Computed values

formula & functional & remark & adatom hop rate per path along the easy diffusion direction at 25 °C [s⁻¹] & adatom hop rate per path along the easy diffusion direction at 100 °C [s⁻¹] & adatom hop rate per path along the easy diffusion direction at 250 °C [s⁻¹] & adatom hop rate per path along the easy diffusion direction at 400 °C [s⁻¹] \\
\hline
single F adatom on a MoTe2 monolayer & transition-state theory on r2SCAN+rVV10 & this method missed its lab check on barriers; may depend on the cell and k-mesh & 3.8e+09 & 1.8e+10 & 1e+11 & 2.7e+11 \\